{"compound": "tetragonal GeSi₃", "space_group": "P4̄m2", "system": "Na-for-Ge substitution (Na_{Ge}), atomically ordered alloy", "method": "DD-RSH-CAM", "distance between Na and its nearest neighbor Si in the +1 charge state [angstrom]": 2.69, "off-center distance of the Na dopant, charge state +1 [angstrom]": 0.78, "distance between Na and its nearest neighbor Si in the 0 charge state [angstrom]": 2.76, "off-center distance of the Na dopant, charge state 0 [angstrom]": 1.02, "distance between Na and its nearest neighbor Si in the -1 charge state [angstrom]": 2.73, "off-center distance of the Na dopant, charge state -1 [angstrom]": 1.02}